Calculated properties

[r2SCAN+rVV10 shifted to the HSE06 gap] CeCl3·7H2O [P-1, No. 2]: refractive index at long wavelengths = 1.52, electronic permittivity = 2.32, refractive index at 589 nm = 1.53, birefringence at long wavelengths = 0.030, birefringence at 589 nm = 0.031, Abbe number = 88
[r2SCAN+rVV10 shifted to the HSE06 gap] AuHgRbS2 [P2/c, No. 13]: refractive index at long wavelengths = 2.35, electronic permittivity = 5.54, refractive index at 589 nm = 2.52, birefringence at long wavelengths = 0.089, birefringence at 589 nm = 0.126, onset of direct absorption at 1 per μm = 2.97 eV
[r2SCAN shifted to the HSE06 gap] CsGdO8S2 [R32, No. 155]: refractive index at long wavelengths = 1.54, electronic permittivity = 2.36, refractive index at 589 nm = 1.55, birefringence at long wavelengths = 0.015, birefringence at 589 nm = 0.015, Abbe number = 92
[r2SCAN shifted to the HSE06 gap] F6HgRa2 [Immm, No. 71]: refractive index at long wavelengths = 1.60, electronic permittivity = 2.56, refractive index at 589 nm = 1.62, birefringence at long wavelengths = 0.006, birefringence at 589 nm = 0.006, Abbe number = 54
[r2SCAN+rVV10 shifted to the HSE06 gap] hexagonal Br3La: refractive index at long wavelengths = 2.02, electronic permittivity = 4.09, refractive index at 589 nm = 2.08, birefringence at long wavelengths = 0.047, birefringence at 589 nm = 0.052, Abbe number = 27; vs observed: Br3La (P63/m): refractive index 2.05 (Ce-doped)
[r2SCAN shifted to the HSE06 gap] Cl10Sc7 [C2/m, No. 12]: refractive index at long wavelengths = 3.03, electronic permittivity = 9.19, refractive index at 589 nm = 2.44, birefringence at long wavelengths = 0.938, birefringence at 589 nm = 0.414, onset of direct absorption at 1 per μm = 0.54 eV
[r2SCAN+rVV10 shifted to the HSE06 gap] Cu2RbTaTe4 [Ama2, No. 40]: refractive index at long wavelengths = 2.77, electronic permittivity = 7.69, refractive index at 589 nm = 3.40, birefringence at long wavelengths = 0.072, birefringence at 589 nm = 0.110, onset of direct absorption at 1 per μm = 2.01 eV
[r2SCAN shifted to the HSE06 gap] Fr3H7Os [Fmm2, No. 42]: refractive index at long wavelengths = 1.94, electronic permittivity = 3.76, refractive index at 589 nm = 2.00, birefringence at long wavelengths = 0.035, birefringence at 589 nm = 0.050, Abbe number = 20
[r2SCAN shifted to the HSE06 gap] FeNa4O4 [P-1, No. 2]: refractive index at long wavelengths = 1.81, electronic permittivity = 3.27, refractive index at 589 nm = 1.93, birefringence at long wavelengths = 0.211, birefringence at 589 nm = 0.330, onset of direct absorption at 1 per μm = 2.49 eV
[r2SCAN+rVV10 shifted to the HSE06 gap] Br3La2O [C2/m, No. 12]: refractive index at long wavelengths = 2.34, electronic permittivity = 5.49, refractive index at 589 nm = 2.48, birefringence at long wavelengths = 0.119, birefringence at 589 nm = 1.453, onset of direct absorption at 1 per μm = 1.54 eV
[r2SCAN+rVV10 shifted to the HSE06 gap] GeAs4Se8 [F-43m]: refractive index at long wavelengths = 3.80, electronic permittivity = 14.4, refractive index at 589 nm = 4.61, onset of direct absorption at 1 per μm = 1.50 eV, computed onset above band gap = 0.61 eV, onset of direct absorption at 10 per μm = 1.75 eV
[r2SCAN+rVV10 shifted to the HSE06 gap] C16H12Cl2OS [P21]: refractive index at long wavelengths = 2.04, electronic permittivity = 4.15, refractive index at 589 nm = 2.50, birefringence at long wavelengths = 0.821, birefringence at 589 nm = 1.780, onset of direct absorption at 1 per μm = 2.28 eV
[r2SCAN shifted to the HSE06 gap + SOC] Na4S5U [I4/m, No. 87]: refractive index at long wavelengths = 2.37, electronic permittivity = 5.62, refractive index at 589 nm = 2.98, birefringence at long wavelengths = 0.019, birefringence at 589 nm = 0.947, onset of direct absorption at 1 per μm = 1.99 eV
[r2SCAN shifted to the HSE06 gap] O3Rb3Tl [P2_1/c, No. 14]: refractive index at long wavelengths = 1.83, electronic permittivity = 3.35, refractive index at 589 nm = 1.92, birefringence at long wavelengths = 0.070, birefringence at 589 nm = 0.098, Abbe number = 10
[r2SCAN+U+rVV10 shifted to the HSE06 gap] MnFeCl4 [C2/m]: refractive index at long wavelengths = 1.86, electronic permittivity = 3.44, refractive index at 589 nm = 1.89, birefringence at long wavelengths = 0.064, birefringence at 589 nm = 0.071, Abbe number = 35
[r2SCAN+rVV10 shifted to the HSE06 gap] C8H4KNO2 [P2_1/c, No. 14]: refractive index at long wavelengths = 1.81, electronic permittivity = 3.27, refractive index at 589 nm = 1.87, birefringence at long wavelengths = 0.427, birefringence at 589 nm = 0.482, Abbe number = 18
[r2SCAN shifted to the HSE06 gap] K2O6PuSc [Fm-3m, No. 225]: refractive index at long wavelengths = 2.24, electronic permittivity = 5.03, refractive index at 589 nm = 2.43, Abbe number = 6.5, onset of direct absorption at 1 per μm = 2.94 eV, computed onset above band gap = 0.03 eV
[r2SCAN+rVV10 shifted to the HSE06 gap] LaSeF [P63/mmc]: refractive index at long wavelengths = 2.20, electronic permittivity = 4.86, refractive index at 589 nm = 2.33, birefringence at long wavelengths = 0.123, birefringence at 589 nm = 0.139, Abbe number = 12
[r2SCAN+U shifted to the HSE06 gap] PbFeP2O7 [P21/c]: refractive index at long wavelengths = 1.80, electronic permittivity = 3.25, refractive index at 589 nm = 1.83, birefringence at long wavelengths = 0.013, birefringence at 589 nm = 0.015, Abbe number = 42
[r2SCAN shifted to the HSE06 gap] Ca2Ir3O8 [C2/m, No. 12]: refractive index at long wavelengths = 2.90, electronic permittivity = 8.43, refractive index at 589 nm = 2.12, birefringence at long wavelengths = 1.382, birefringence at 589 nm = 0.351, onset of direct absorption at 1 per μm = 1.50 eV
[r2SCAN shifted to the HSE06 gap] Na3Np2NbN6 [P-1]: refractive index at long wavelengths = 3.34, electronic permittivity = 11.2, refractive index at 589 nm = 2.82, birefringence at long wavelengths = 1.583, birefringence at 589 nm = 0.851, onset of direct absorption at 1 per μm = 1.03 eV
[r2SCAN shifted to the HSE06 gap] O3PbTi [Imma, No. 74]: refractive index at long wavelengths = 2.61, electronic permittivity = 6.82, refractive index at 589 nm = 2.76, birefringence at long wavelengths = 0.006, birefringence at 589 nm = 0.007, onset of direct absorption at 1 per μm = 3.32 eV; vs observed: O3PbTi (P4mm): refractive index 2.668 (ceramic, at 633 nm), electronic permittivity 7 (300 K)
[r2SCAN shifted to the HSE06 gap] AgSTl [Pnma, No. 62]: refractive index at long wavelengths = 3.11, electronic permittivity = 9.66, refractive index at 589 nm = 3.48, birefringence at long wavelengths = 0.211, birefringence at 589 nm = 0.313, onset of direct absorption at 1 per μm = 1.32 eV
[r2SCAN shifted to the HSE06 gap] Al2As2Cs2O9 [P-1, No. 2]: refractive index at long wavelengths = 1.60, electronic permittivity = 2.56, refractive index at 589 nm = 1.61, birefringence at long wavelengths = 0.029, birefringence at 589 nm = 0.031, Abbe number = 60